Within rVV10, C7H5Cl2NO2 (P-1) is found to have a volume of 11.2 Å³ per atom.